Computed values

Cl trapped at a vacancy of Si in Ti5Si3 [P63/mcm] was studied in RPBE on rescaled r2SCAN geometries (remark: not checked against measurements), where its log10 of the vacancies per host atom needed to trap half of the Cl (100 °C) equals -12.3, its log10 of the vacancies per host atom needed to trap half of the Cl (400 °C) equals -7.4 and its log10 of the vacancies per host atom needed to trap half of the Cl (800 °C) equals -5.2.
The bound Cl–vacancy pair, with the vacancy on the Si site, in Ni<sub>2</sub>Si [Pnma] was studied in RPBE on rescaled r2SCAN geometries (remark: not checked against measurements; the small cell strains the interstitial, raising its energy), where its log10 of the vacancies per host atom needed to trap half of the Cl (100 °C) equals -52.6, its log10 of the vacancies per host atom needed to trap half of the Cl (400 °C) equals -29.6 and its log10 of the vacancies per host atom needed to trap half of the Cl (800 °C) equals -18.9.